- SeO$_2$⁻ formation by electron attachment to gas-phase SeO$_3$ with loss of a neutral oxygen atom: B2GP-PLYP-D3(BJ)//ωB97X-D3(BJ) (remark: not checked against measurements) thermochemical threshold E$_{th}$(0 K) 0.11 eV
- clean Cu(111) single-crystal surface, ordered monolayer of the thiol C11H22S (R-SH → RS* + ½ H2, R = undec-10-enyl), areal density 5.21 nm⁻², 2-molecule supercell: r2SCAN+rVV10 on rev-vdW-DF2 geometries (remark: not checked against measurements) bare-surface work function Φ$_0$ 4.95 eV
- two-atom system of uncharged Li and Al in free space, lowest electronic state found, unrestricted calculation: scalar-relativistic r2SCAN mean-square total spin ⟨S²⟩ at a distance of 0.05 Å 2.01, mean-square total spin ⟨S²⟩ at a distance of 0.07 Å 2.01, mean-square total spin ⟨S²⟩ at a distance of 0.1 Å 2.01, mean-square total spin ⟨S²⟩ at a distance of 0.125 Å 2.01, mean-square total spin ⟨S²⟩ at a distance of 0.15 Å 2.01, mean-square total spin ⟨S²⟩ at a distance of 0.2 Å 2.02
- Si$_2$Cl$_6$ adsorbed at the bare (010) face of β-Ga$_2$O$_3$, coverage 0.73 per nm², reacted: split into Si2Cl4 (on O) and 2 × Cl (on Ga), 2 Si-Cl bonds opened: RPBE-D3//r2SCAN+rVV10 (remark: not checked against measurements; the surface is metastable, as it has a lower form; other products may be lower) reactive chemisorption energy, gas-phase reference (negative = exothermic) -4.54 eV
- underdense amorphous InGaZnO$_4$ of density 4.75 g/cm³, O atom (bonded to 1 In and 2 Ga; 3.06 Å from the defect) at an O vacancy (charge 0; the missing O was bonded to 1 In and 2 Ga; nearest metals Ga at 1.5 Å, In at 1.9 Å, Ga at 2.7 Å, Zn at 3.2 Å and Zn at 3.3 Å): r²SCAN (remark: such values missed their lab check; a learned potential made the glass) ¹⁷O C_Q 4.29 MHz, electric field gradient asymmetry parameter 0.16
- Ti in place of one Co atom in the top plane of the ferromagnetic Co(0001) surface: BEEF-vdW on rescaled rev-vdW-DF2 geometries (remark: the same calculation in rev-vdW-DF2 missed its lab check on pure metals) substitution energy of Ti for Co relative to solid Ti and ferromagnetic bulk Co -0.61 eV, energy change on moving the impurity to this site from an equivalent site 4.0 Å below the surface -0.10 eV
- β-trisilicon tetranitride, vanadium replacing Si, N↑ − N↓ equivalent to 2 μB at q = -1 and 3 μB at q = -2: r²SCAN (remark: such barriers missed their lab check, and real ones can be far lower) ΔE$_b$ for electron capture, q = -1 (classical, from potential energy curves along the configuration coordinate) 0.01 eV, E$_b$ (Marcus), electron capture, q = -1 0.01 eV
- amorphous HfO$_2$ film surface with an areal OH density of 6.7/nm², reaction [C4H9N]H* + HfCp(NMe2)3 → [C4H9N]Hf(C5H5)(NMe2)2* + HNMe2 (HfCp(NMe2)3 = (cyclopentadienyl)tris(dimethylamido)hafnium) at a full inhibitor layer of butylamine (bound by BuNH2 + OH* → C4H10N* + H2O; 4.2 per nm²), 1.19 nm² supercell, gas pressure 10 Pa: transition-state theory on optB88-vdW//r2SCAN+rVV10 (remark: not checked against measurements; a higher saddle may lie on the way; one patch of a glass that a learned potential made; with estimated vibrations) activation energy for reaction out of the adsorbed state from the Arrhenius equation at 250 °C 3.02 eV, log10 of the rate constant from the adsorbed state in s⁻¹ at 250 °C -21.0, common logarithm of the rate coefficient for the reverse process (per second) at 250 °C 7.9, lg of the reactive collision probability at the surface at 250 °C -30.4
- the reaction Mo(N(CH3)2)2(NH2)* → Mo(HN(CH3)2)(N(CH3)2)(NH)* on Mo/N-terminated β-Mo2N(001): harmonic transition-state theory on rev-vdW-DF2 (remark: this method missed its lab check on barriers) base-10 logarithm of the forward reaction rate constant in s⁻¹ at 200 °C 2.1, base-10 logarithm of the forward reaction rate constant in s⁻¹ at 300 °C 4.0, base-10 logarithm of the forward reaction rate constant in s⁻¹ at 400 °C 5.3, decadic logarithm of the backward rate coefficient in s⁻¹ at 300 °C 6.2
- bare (100) face of MgO, O atom (bonded to H and O, and to Mg of the surface; donating an H bond to O; one of 2 alike) of intact adsorbed H2O2, adsorbate coverage of 0.71 per nm²: r2SCAN on r2SCAN+rVV10 geometries O Bader charge (ground state) -0.72 e
- elementary step *MoOCl$_3$ → *MoCl$_3$ + *O on tetragonal-phase MoSi$_2$(110) with mixed Mo/Si termination: harmonic transition-state theory on RPBE//rev-vdW-DF2 (remark: no saddle, as the path falls straight to the products) base-10 logarithm of the forward reaction rate constant in s⁻¹ at 200 °C 5.3, base-10 logarithm of the forward reaction rate constant in s⁻¹ at 300 °C 6.6, base-10 logarithm of the forward reaction rate constant in s⁻¹ at 400 °C 7.5, lg(k$_{rev}$/s⁻¹) at 300 °C, site-normalised, unit coverages 8.0, log₁₀ of the surface reaction probability per collision from the gas phase at 300 °C 0.0
- a-HfO$_2$ between platinum (111) contacts, O atom (bonded to 3 Hf at 2.00 to 2.10 Å; 3.4 Å into the amorphous HfO2 from the electrode's outer plane) in a stack: PBEsol ΔSCF on r2SCAN geometries (remark: atoms' shifts narrowly missed their lab check; one small model of the interface; the stack has a lower, rebuilt form; the oxide's binding energies are probably too high) E$_B$(O 1s) relative to E$_F$, calibrated to one measured peak 529.61 eV